MgGeO3 [Pbca] | r2SCAN | d_NN(Ge–O): 1.71 angstrom | d_NN(Mg–O): 2.01 angstrom
Mg7Ag12Ga intermetallic [R3m, no. 160] | r2SCAN | d_NN(Ag–Ga): 2.76 angstrom | d_NN(Mg–Ag): 2.77 angstrom | shortest Ag–Ag bond length: 2.83 angstrom